First-principles data

Calculations on a chlorine-on-oxygen substitution (Cl_{O}) in SrAs2O6 (P-31m) with r2SCAN with HSE06 band edges (remark: further charges may be stable) yield a transition level above valence band (+1/-1) of 4.38 eV and a transition level below conduction band (+1/-1) of 1.22 eV.
Calculations on Sm on Ge's site in beta-GeS2 (P21/c) (site 4e at 0.17 0.69 0.78) with r2SCAN+rVV10 with HSE06 band edges (remark: 4f levels left out) yield a transition level above valence band (+3/+1) of 0.65 eV.
Calculations on S vacancy in Cu2HfTe2S (C2/m) with DFT-HSE06 (remark: further charges may be stable) yield a transition level above valence band (+2/0) of 0.05 eV and a transition level below conduction band (+2/0) of 0.36 eV.
Calculations on a pair made of a nitrogen-on-oxygen substitution and a strontium-on-lanthanum substitution (N_{O}–Sr_{La}) in rhombohedral lanthanum aluminium oxide (R-3c) with DFT-HSE06 (remark: the host may rearrange around N_O–Sr_La(+1)) yield a transition level above valence band (+2/+1) of 1.41 eV, a transition level below conduction band (+2/+1) of 4.06 eV, a transition level above valence band (+1/-1) of 1.54 eV and a transition level below conduction band (+1/-1) of 3.92 eV.
With DFT-HSE06, we obtain for a vacancy on the cadmium sublattice (V_{Cd}) in Ba3CdTa2O9 (barium cadmium tantalate) (P-3m1) (remark: further charges may be stable) a transition level above valence band (+4/+2) of 1.15 eV, a transition level below conduction band (+4/+2) of 3.95 eV, a transition level above valence band (+2/-2) of 1.22 eV and a transition level below conduction band (+2/-2) of 3.88 eV.
Calculations on a lanthanum-on-barium substitution (La_{Ba}) in BaBi2O4 (C2/m) with r2SCAN+rVV10 with HSE06 band edges (remark: further charges may be stable) yield a transition level above valence band (+1/0) of 3.69 eV and a transition level below conduction band (+1/0) of 0.02 eV.
With DFT-HSE06, we obtain for a vacancy on the tellurium sublattice (V_{Te}) in gamma-tellurium(IV) oxide (P212121) a transition level above valence band (+1/0) of 0.71 eV, a transition level below conduction band (+1/0) of 3.54 eV, a transition level above valence band (0/-4) of 1.88 eV and a transition level below conduction band (0/-4) of 2.36 eV.
Calculations on hydrogen at an interstitial site (H_{i}) in roquesite (copper indium disulfide) with DD-RSH-CAM (remark: further charges may be stable) yield a transition level above valence band (+1/-1) of 1.48 eV and a transition level below conduction band (+1/-1) of 0.16 eV.
With DD-RSH-CAM, we obtain for interstitial H in K2Ag4S3 (C2/m) a transition level above valence band (+1/-1) of 1.15 eV and a transition level below conduction band (+1/-1) of 0.14 eV.
With r2SCAN with HSE06 band edges, we obtain for N on Sn's site in MgSnN2 (Pna21) a transition level above valence band (+2/+1) of 1.19 eV and a transition level below conduction band (+2/+1) of 1.08 eV.
With DD-RSH-CAM, we obtain for a vacancy on the tellurium sublattice (V_{Te}) in PbSnTe2 (R-3m) (remark: further charges may be stable) a transition level above valence band (+2/0) of 0.28 eV and a transition level below conduction band (+2/0) of 0.15 eV.
With r2SCAN with HSE06 band edges, we obtain for a palladium-on-tantalum substitution (Pd_{Ta}) in B-ditantalum pentoxide a transition level above valence band (+1/0) of 0.89 eV, a transition level below conduction band (+1/0) of 3.80 eV, a transition level above valence band (0/-1) of 1.31 eV, a transition level below conduction band (0/-1) of 3.38 eV, a transition level above valence band (-1/-2) of 2.76 eV and a transition level below conduction band (-1/-2) of 1.93 eV.
Calculations on Se vacancy in Na2PtSe2 (Cmc21) (site 4a at 0 0.05 0.26) with DFT-HSE06 yield a transition level above valence band (+1/0) of 0.36 eV, a transition level below conduction band (+1/0) of 1.47 eV, a transition level above valence band (0/-1) of 1.70 eV, a transition level below conduction band (0/-1) of 0.13 eV, a transition level above valence band (-1/-2) of 1.70 eV and a transition level below conduction band (-1/-2) of 0.13 eV.
Calculations on a sulfur-on-phosphorus substitution (S_{P}) in IrSbP (P21/c) with DD-RSH-CAM (remark: further charges may be stable) yield a transition level above valence band (+1/-1) of 0.77 eV and a transition level below conduction band (+1/-1) of 0.44 eV.
Calculations on Gd on Ba's site in BaSi7P10 (P1) with r2SCAN with HSE06 band edges (remark: further charges may be stable; 4f levels left out) yield a transition level above valence band (+1/0) of 1.25 eV and a transition level below conduction band (+1/0) of 0.13 eV.
Calculations on Ga vacancy in SrGa2O4 (P21/c) (site 4e at 0.35 0.14 0.57) with r2SCAN with HSE06 band edges (remark: further charges may be stable) yield a transition level above valence band (-1/-3) of 2.80 eV and a transition level below conduction band (-1/-3) of 1.73 eV.
Calculations on a vacancy on the antimony sublattice (V_{Sb}) in half-Heusler DyPtSb with DFT-HSE06 (remark: 4f levels left out) yield a transition level above valence band (+1/0) of 0.20 eV, a transition level below conduction band (+1/0) of 0.58 eV, a transition level above valence band (0/-1) of 0.44 eV and a transition level below conduction band (0/-1) of 0.33 eV.
Calculations on an arsenic self-interstitial (As_{i}) in BeGeAs2 (I-42d) with DFT-HSE06 yield a transition level above valence band (+1/0) of 0.37 eV, a transition level below conduction band (+1/0) of 0.93 eV, a transition level above valence band (0/-1) of 0.69 eV and a transition level below conduction band (0/-1) of 0.60 eV.
Calculations on a silicon-on-nitrogen substitution (Si_{N}) in MoN2 (molybdenum dinitride) (P63/mmc) with DFT-HSE06 yield a transition level above valence band (0/-1) of 0.03 eV and a transition level below conduction band (0/-1) of 1.55 eV.
Calculations on Cr on Cu's site in Cu2HgSiTe3Se (Cm) with DD-RSH-CAM yield a transition level above valence band (+1/0) of 0.70 eV and a transition level below conduction band (+1/0) of 0.19 eV.
With r2SCAN with HSE06 band edges, we obtain for a tungsten antisite on the lutetium site (W_{Lu}) in Lu2WO6 (P2/c) (4g (0.3, 0.32, 0.92)) (remark: further charges may be stable) a transition level above valence band (+3/+2) of 3.34 eV, a transition level below conduction band (+3/+2) of 1.37 eV, a transition level above valence band (+2/+1) of 3.44 eV, a transition level below conduction band (+2/+1) of 1.27 eV, a transition level above valence band (+1/0) of 4.04 eV and a transition level below conduction band (+1/0) of 0.67 eV.
Calculations on F on O's site in V2O5 (C2/m) (site 4i at 0.15 0 0.48) with DD-RSH-CAM (remark: further charges may be stable) yield a transition level above valence band (+1/0) of 2.31 eV and a transition level below conduction band (+1/0) of 2.00 eV.
Calculations on a rhodium antisite on the sodium site (Rh_{Na}) in NaRhZrO4 (Imma) with DFT-HSE06 yield a transition level above valence band (-1/-2) of 2.40 eV and a transition level below conduction band (-1/-2) of 0.68 eV.
With DFT-HSE06, we obtain for a fluorine-on-selenium substitution (F_{Se}) in Ge3TeSe2 (P3m1) (1c site (2/3, 1/3, 0.12)) (remark: further charges may be stable) a transition level above valence band (+1/-1) of 0.64 eV and a transition level below conduction band (+1/-1) of 0.06 eV.
Calculations on a vacancy on the tellurium sublattice (V_{Te}) in TlLuTe2 (R-3m) with DD-RSH-CAM (remark: further charges may be stable) yield a transition level above valence band (+2/+1) of 0.07 eV, a transition level below conduction band (+2/+1) of 0.92 eV, a transition level above valence band (+1/0) of 0.32 eV and a transition level below conduction band (+1/0) of 0.68 eV.
With r2SCAN with HSE06 band edges, we obtain for V on Bi's site in tetragonal scheelite BiVO4 (I41/a) a transition level above valence band (+2/+1) of 1.12 eV, a transition level below conduction band (+2/+1) of 2.17 eV, a transition level above valence band (+1/0) of 1.69 eV, a transition level below conduction band (+1/0) of 1.60 eV, a transition level above valence band (0/-1) of 2.39 eV and a transition level below conduction band (0/-1) of 0.90 eV.
With DFT-HSE06, we obtain for a barium substitutional (Ba_{Ge}) in germanium-I (remark: further charges may be stable) a transition level above valence band (0/-1) of 0.30 eV, a transition level below conduction band (0/-1) of 0.47 eV, a transition level above valence band (-1/-2) of 0.43 eV and a transition level below conduction band (-1/-2) of 0.33 eV.
With r2SCAN+rVV10 with HSE06 band edges, we obtain for a vacancy on the indium sublattice (V_{In}) in In8As7P (F-43m) (site multiplicity 16, Wyckoff letter e, coordinates 0.13 0.13 0.13) a transition level above valence band (+3/+1) of 0.06 eV and a transition level below conduction band (+3/+1) of 0.47 eV.
Calculations on an arsenic self-interstitial (As_{i}) in Ga8As7P (F-43m) with DFT-HSE06 yield a transition level above valence band (+1/0) of 0.37 eV and a transition level below conduction band (+1/0) of 1.13 eV.
With DFT-HSE06, we obtain for Mg on Si's site in diamond cubic Si (Fd-3m) a transition level above valence band (0/-1) of 0.60 eV, a transition level below conduction band (0/-1) of 0.55 eV, a transition level above valence band (-1/-2) of 0.99 eV and a transition level below conduction band (-1/-2) of 0.16 eV.
With r2SCAN with HSE06 band edges, we obtain for a vacancy on the arsenic sublattice (V_{As}) in zinc-blende aluminium arsenide (F-43m) a transition level above valence band (+2/+1) of 0.25 eV and a transition level below conduction band (+2/+1) of 1.84 eV.
Calculations on a nitrogen-on-selenium substitution (N_{Se}) in PtGeSe (Pca21) with DFT-HSE06 yield a transition level above valence band (0/-1) of 0.50 eV and a transition level below conduction band (0/-1) of 0.35 eV.